{"formula": "GaP (F-43m) with Cd on 1.56% of the Ga sites (3.9×10²⁰ cm⁻³)", "case": "periodic array of neutral dopants, at the undoped r2SCAN lattice, no spin-orbit coupling", "xc": "TASK on r2SCAN geometries", "remark": "the same calculation in HSE06 missed its lab check", "optical effective mass m*_opt (undoped host, rigid bands, same hole concentration) [m_e]": 0.423, "unscreened plasma frequency ħω_p (rigid-band model of the undoped host, same hole density) [eV]": 1.12}
{"formula": "rock-salt MgO with 4 Be for Mg in 16 formula units", "case": "one quasi-random cell, (001) film clamped to the lattice of VN, space group P1, pseudocubic axes a ≤ b", "xc": "LDA", "remark": "not checked against measurements; the film keeps a shear from its dopants' order", "unit-cell dimension a [Å]": 4.035, "b [Å]": 4.037, "lattice parameter c [Å]": 4.197}
{"formula": "CoCl2(10-14) with one added CoCl2 unit", "case": "reaction Co(CH3CN)2* + 2 Cl* → CoCl2(CH3CN)2(g) at the added Co atom (originally bonded to 4 Cl), 1.49 nm² cell", "xc": "RPBE//r2SCAN+rVV10", "remark": "not checked against measurements; its electronic state is in doubt", "desorption energy of the etching product [eV]": -0.14}
{"formula": "Ta(110) (clean)", "case": "band of the bend of CH bonded to two C and Ru (the 6th highest in wavenumber of 6 such; 3 modes per cell) at the reacting site after the step RuCp2 → Ru(C5H5)* + C5H5*, 1.2 nm² surface cell", "xc": "r2SCAN+rVV10", "remark": "not checked against measurements; the product may have lower forms", "per-cell infrared absorption intensity for light polarized normal to the surface [km/mol]": 66}
{"formula": "amorphous 1:1:2 indium-gallium-zinc oxide", "case": "In atom (bonded to 6 O; 3.71 Å from the defect) at interstitial H (charge -1; as a hydroxyl; nearest metals Zn at 2.2 Å, In at 2.4 Å, Zn at 2.4 Å, Zn at 2.7 Å and Zn at 3.0 Å)", "xc": "LAK on r2SCAN geometries", "remark": "such values missed their lab check, which had only other elements; a learned potential made the glass; it may ionize in a larger cell; metals trap two of the electrons, and in HSE06 such forms are almost never as stable as charge +1", "C_Q (e²qQ/h) of ¹¹⁵In [MHz]": 127}
{"formula": "zinc-blende GaAs", "case": "vanadium atom occupying a gallium lattice site, charge -1, spin 3/2, about C3v symmetry, nucleus: As with 4 Ga at 2.44 to 2.45 Å, 6.08 Å from the atom with the most spin, mean of 3 alike", "xc": "PBEsol on HSE06 geometries", "remark": "the isotropic part lacks core polarization; in a test radical the isotropic part was over 25% off the all-electron value", "⁷⁵As isotropic hyperfine coupling constant a_iso [MHz]": 21.7, "⁷⁵As dipolar hyperfine coupling A_dip (A∥ = A_iso + 2A_dip) [MHz]": -0.28}
{"formula": "Si0.5Ge0.5(100)-(2×1):Cl surface with one Cl bonded to each dimer atom", "case": "one impact of a neutral 15 eV Ar atom, incident along the surface normal, on a trajectory passing 0.53 Å from the Cl atom 2.0 Å above the top and 1.22 Å from the Ge atom at the top, substrate at 0 K, at the moment of maximum force on the projectile", "xc": "HSE06 on r2SCAN geometries", "remark": "not checked against measurements; one trajectory, not a mean", "potential energy V (zero for the slab at rest with the projectile far away) [eV]": 7.60}
{"formula": "diamond cubic Si", "sg": "No. 227", "case": "gallium–gold defect pair (GaSi–AuSi), spin state with total moment 2 μB for defect charge 0 and 1 μB for defect charge -1", "xc": "HISS", "remark": "the spin is unsure; such values missed their lab check", "Franck–Condon shift dFC in charge state 0, from the geometry of charge state -1 [eV]": 0.17, "mean number of phonons emitted (Huang–Rhys factor) on relaxing in charge state 0 from the charge -1 geometry": 11, "effective vibrational energy ħΩ of the charge 0 state along the 0/-1 configuration coordinate [meV]": 16, "Franck–Condon shift dFC in charge state -1, from the geometry of charge state 0 [eV]": 0.16, "mean number of phonons emitted (Huang–Rhys factor) on relaxing in charge state -1 from the charge 0 geometry": 11, "effective vibrational energy ħΩ of the charge -1 state along the 0/-1 configuration coordinate [meV]": 16}